DFT results

chromium germanide (Cr7Ge) in Pm-3, #200, under biaxial strain of +1% in the (001) plane, other dimensions fixed by PBEsol -> theoretical VBM–CBM gap 0.00 eV
rhombohedral perovskite potassium niobate, +4.5% axial strain along [11-20] at fixed cross-section by DD-r2SCANH -> theoretical VBM–CBM gap 4.42 eV
manganese cobalt phosphide (MnCoP4) in P2/m, #10, at the lattice parameters of MnRuP4 by r²SCAN -> magnetic moment per atom 0.18 μB/atom
rubidium potassium zinc arsenide (RbKZn2As2) in P-3m1, #164 by PBEsol -> average electron effective mass 0.04 m_0
intermetallic SrAuSn3 in I4mm, #107 by HSE06 -> density of states within about 0.2 eV of the Fermi energy 0.243 states/eV per atom
C4 Cr2 Si1 Ta1 in P3m1, #156, under 4.5 GPa pressure by TPSS -> magnetic moment per atom 0.41 μB/atom
Mg1 S4 Te1 Zn4 in R3m, #160 by MACE-MPA-0 (machine-learned potential) -> VRH shear modulus G 22.46 GPa, isotropic Young's modulus in the Voigt–Reuss–Hill (VRH) scheme 59.37 GPa, C11 85.30 GPa, C12 41.51 GPa, C13 34.94 GPa, C33 107.0 GPa
strontium bismuth oxide (SrBi2O4) in R-3m, #166 by CHGNet 0.3.0+D3(BJ) (machine-learned potential) -> min. optical phonon freq. at Γ (imag. as negative) 39.67 cm⁻¹
rubidium potassium cadmium arsenide (RbKCd2As2) in P4mm, #99 by HSE06 -> theoretical VBM–CBM gap 0.82 eV
calcium silver copper silicide (CaAgCuSi2) in F222, #22 by r²SCAN -> cell parameter along the c axis 10.24 Å, crystal density 5.056 g cm⁻³, ⟨dNN⟩ 2.556 Å, mean separation ⟨d⟩ between calcium and its 16 closest neighbors 3.222 Å
C4 Hf1 Si1 Ti2 in P3m1, #156, biaxial ε∥ = -0.8%, (0001) plane by PBEsol -> min. optical phonon freq. at Γ (imag. as negative) 67.20 cm⁻¹
O2 S1 Sb1 Y1 in P3m1, #156 by PBEsol -> bulk modulus K 113 GPa
B2 C2 Lu1 in P4/mbm, #127 by MS-B86bl -> density of states within about 0.2 eV of the Fermi energy 0.160 states/eV per atom
intermetallic CaZrIr in P4/nmm, #129 by r²SCAN -> average volume per atom 24.7 Å³ per atom
strontium bismuth selenide (Sr3Bi2Se6) in R-3m, #166, -1% uniaxial strain parallel to [1-100] by HSE06+D3(BJ) -> theoretical lowest direct bandgap 1.307 eV
RbAu3Te2 in P-3m1 by PBEsol -> bulk modulus K 14 GPa